Simulation summary

With r2SCAN+rVV10 with HSE06 band edges, we obtain for a fcc Cu(111) contact on orthorhombic BaGeO₃(001) (remark: this method failed a lab check: a barrier's change between two metals on one substrate) an electron Schottky barrier of 1.85 eV and a hole Schottky barrier of 3.66 eV.
Calculations on a film of α-W(111) on trigonal Ti₂O(0001) with r2SCAN+rVV10 yield a work of separation per unit area of 4.99 J/m², a d_min (film–substrate) of 2.40 angstrom and a V_CPD of -0.467 eV.
Calculations on the orthorhombic CaB₂O₄(001)/rhombohedral MoS₂(0001) interface with r2SCAN+rVV10 with HSE06 band edges yield an Ev(CaB₂O₄) - Ev(MoS₂) of -1.58 eV and an Ec(CaB₂O₄) - Ec(MoS₂) of 4.23 eV.
Calculations on a film of orthorhombic Sr₂Si(100) on cubic CdTe(110) with r2SCAN+rVV10 yield a work of separation per unit area of 1.18 J/m², a d_min (film–substrate) of 2.51 angstrom and an interface dipole potential step ΔV of -1.90 eV.
With r2SCAN+rVV10 with HSE06 band edges, we obtain for a hexagonal C(0001) contact on cubic ZrO₂(111) (remark: this method failed a lab check: a barrier's change between two metals on one substrate) an electron Schottky barrier of 1.42 eV and a hole Schottky barrier of 3.57 eV.
Calculations on Cu(001) on KMgF3(110) (cubic perovskite structure) with r2SCAN+rVV10 (remark: this method failed a lab check: a work of adhesion's change between two substrates) yield an interface separation energy of 0.540 J/m², a work of adhesion (limited to the metal's work of cohesion) of 0.543 J/m² and a Young–Dupré contact angle of 137 °.
With r2SCAN+rVV10 with HSE06 band edges, we obtain for monolayer PtSe₂ contacted by Ni(100) (remark: this method failed a lab check: a barrier's change between two contacts, against spectra) an electron Schottky barrier of 1.11 eV and a hole Schottky barrier of 0.627 eV.
Calculations on a film of trigonal GeO₂(101̄1) on trigonal BaMg₂Sb₂(0001), coincidence cell 2 with r2SCAN+rVV10 yield a work of separation per unit area of 1.80 J/m², a d_min (film–substrate) of 1.93 angstrom and an interface dipole potential step ΔV of 1.10 eV.
Calculations on F-43m GaAs(100) on Cmcm Sr3Sn2O7(100) with r2SCAN+rVV10 with HSE06 band edges yield an Ev(GaAs) - Ev(Sr₃Sn₂O₇) of 3.14 eV and an Ec(GaAs) - Ec(Sr₃Sn₂O₇) of 0.316 eV.
Calculations on a D03 Fe₃Si(111) contact on hexagonal Si₃N₄(0001), coincidence cell 2 with r2SCAN+rVV10 with HSE06 band edges (remark: this method failed a lab check: a barrier's change between two metals on one substrate) yield an electron Schottky barrier of 4.43 eV and a hole Schottky barrier of 1.36 eV.
Calculations on R32 Ni3S2(10-11) on I4/mmm Ca4P2O(001) with r2SCAN+rVV10 (remark: this method failed a lab check: work of separation) yield a work of separation per unit area of 1.30 J/m².
With r2SCAN+rVV10 with HSE06 band edges, we obtain for the rhombohedral InF₃(011̄2)/tetragonal InGaSb₂(100) [zincblende (110)] interface an Ev(InF₃) - Ev(InGaSb₂) of -5.68 eV and an Ec(InF₃) - Ec(InGaSb₂) of 0.640 eV.